Task: estimate the r2SCAN meta-GGA result for HfTm$_{2}$N$_{3}$ (space group Immm, No. 71) (remark: 4f moments left out).
Answer: magnetic moment per atom 0.0 Bohr magnetons per atom

Q: What does r2SCAN meta-GGA give for Al$_{4}$CuNaAs$_{2}$ (space group R$\bar{3}$m, No. 166)?
A: The magnetic moment per atom is 0.0 Bohr magnetons per atom.

Task: estimate the r²SCAN+rVV10 result for SnZn$_{2}$Cs$_{4}$GeTe$_{8}$ (space group P$\bar{1}$, No. 2).
Answer: magnetic moment per atom 0.0 Bohr magnetons per atom

Task: estimate the r²SCAN+rVV10 result for K2AlOHF5 (space group P2).
Answer: magnetic moment per atom 0.0 Bohr magnetons per atom

Task: estimate the r2SCAN meta-GGA result for Ba$_{2}$SiSb$_{4}$ (space group P$\bar{1}$, No. 2).
Answer: magnetic moment per atom 0.0 Bohr magnetons per atom

Q: What does DFT (PBEsol) give for RhLi$_{4}$ (space group I4/m, No. 87)?
A: The magnetic moment per atom is 0.0 Bohr magnetons per atom.

Task: estimate the HSE06+D3 result for Ag$_{2}$CsAs (space group I4$_{1}$/amd, No. 141).
Answer: magnetic moment per atom 0.0 Bohr magnetons per atom

Q: What does r²SCAN+U give for RhCrBi$_{2}$O$_{6}$ (space group R3, No. 146)?
A: The magnetic moment per atom is 0.3 Bohr magnetons per atom.

Q: What does HSE06 hybrid DFT give for orthorhombic perovskite InBiO$_{3}$ (space group Pna2$_{1}$, No. 33)?
A: The magnetic moment per atom is 0.0 Bohr magnetons per atom.

Q: What does r²SCAN+rVV10 give for ScSiS$_{3}$ (space group P$\bar{3}$1m, No. 162)?
A: The magnetic moment per atom is 0.0 Bohr magnetons per atom.

Q: What does r2SCAN meta-GGA give for WTa$_{4}$Ti$_{4}$Hf (space group P4/m, No. 83)?
A: The magnetic moment per atom is 0.0 Bohr magnetons per atom.

Task: estimate the r²SCAN+rVV10 result for AlYS$_{3}$ (space group Pnma, No. 62).
Answer: magnetic moment per atom 0.0 Bohr magnetons per atom

Task: estimate the r²SCAN+rVV10 result for AgBa$_{4}$As (space group R$\bar{3}$m, No. 166) (remark: the magnetic order is undecided).
Answer: magnetic moment per atom 0.1 Bohr magnetons per atom

Q: What does r²SCAN+rVV10 give for BeKAs (space group P6$_{3}$/mmc, No. 194)?
A: The magnetic moment per atom is 0.0 Bohr magnetons per atom.

Q: What does HSE06 hybrid DFT give for GeS2 (space group I-42d)?
A: The magnetic moment per atom is 0.0 Bohr magnetons per atom.

Q: What does DFT (PBEsol) give for Ta$_{11}$Ti$_{4}$ (space group C2/m, No. 12)?
A: The magnetic moment per atom is 0.0 Bohr magnetons per atom.

Q: What does r2SCAN meta-GGA give for CaAg6Mg2Ge4O12 (space group C2/m)?
A: The magnetic moment per atom is 0.0 Bohr magnetons per atom.

Task: estimate the r2SCAN meta-GGA result for CaN$_{2}$ (space group I4/mmm, No. 139).
Answer: magnetic moment per atom 0.0 Bohr magnetons per atom

Task: estimate the r2SCAN meta-GGA result for Zn(NH2)Cl (space group I4mm).
Answer: magnetic moment per atom 0.0 Bohr magnetons per atom

Task: estimate the r2SCAN meta-GGA result for Ga$_{3}$RuSc$_{4}$ (space group P4/mmm, No. 123).
Answer: magnetic moment per atom 0.0 Bohr magnetons per atom

Q: What does r2SCAN meta-GGA give for Co$_{4}$FeTiSi$_{2}$ (space group P4/mmm, No. 123)?
A: The magnetic moment per atom is 1.0 Bohr magnetons per atom.

Task: estimate the r2SCAN meta-GGA result for SrGeB$_{2}$O$_{6}$ (space group R$\bar{3}$, No. 148).
Answer: magnetic moment per atom 0.0 Bohr magnetons per atom

Task: estimate the r2SCAN meta-GGA result for Sn$_{2}$Mg$_{3}$ (space group R$\bar{3}$c, No. 167).
Answer: magnetic moment per atom 0.0 Bohr magnetons per atom

Q: What does r2SCAN meta-GGA give for IrRh$_{2}$ (space group Immm, No. 71)?
A: The magnetic moment per atom is 0.0 Bohr magnetons per atom.